Calculated properties

CaNdAlO<sub>4</sub> in No. 65; HSE06 hybrid DFT (remark: without spin-orbit coupling); HSE06 conduction-band complexity factor 1; HSE06 conduction-band effective mass in the light-mass direction 0.46 m_0; largest principal electron effective mass (HSE06) 0.62 m_0; minimum vertical separation between the two lowest conduction bands near the CBM (HSE06) 1.63 eV; assured electron Fermi-surface complexity factor N<sub>v</sub>*K* at the HSE06 level 1; assured conduction-band density of states effective mass at the HSE06 level 0.50 m_0
Al<sub>4</sub>Ge<sub>3</sub>O<sub>12</sub> in No. 10; HSE06 hybrid DFT; HSE06 conduction-band complexity factor 1; HSE06 conduction-band effective mass in the light-mass direction 0.31 m_0; largest principal electron effective mass (HSE06) 0.78 m_0; minimum vertical separation between the two lowest conduction bands near the CBM (HSE06) 1.44 eV; assured electron Fermi-surface complexity factor N<sub>v</sub>*K* at the HSE06 level 1; assured conduction-band density of states effective mass at the HSE06 level 0.44 m_0
ilmenite MgSnO<sub>3</sub>; HSE06 hybrid DFT; HSE06 conduction-band complexity factor 1; HSE06 conduction-band effective mass in the light-mass direction 0.32 m_0; largest principal electron effective mass (HSE06) 0.34 m_0; assured electron Fermi-surface complexity factor N<sub>v</sub>*K* at the HSE06 level 1; assured conduction-band density of states effective mass at the HSE06 level 0.32 m_0; minimum vertical separation between the two lowest conduction bands near the CBM (HSE06, up to 5 eV) 3.38 eV
Ge<sub>2</sub>O<sub>3</sub>(TeO<sub>3</sub>) in No. 157; HSE06 hybrid DFT; HSE06 conduction-band complexity factor 2.6; HSE06 conduction-band effective mass in the light-mass direction 0.65 m_0; largest principal electron effective mass (HSE06) 1.01 m_0; minimum vertical separation between the two lowest conduction bands near the CBM (HSE06) 0.48 eV; assured electron Fermi-surface complexity factor N<sub>v</sub>*K* at the HSE06 level 1.1; assured conduction-band density of states effective mass at the HSE06 level 0.68 m_0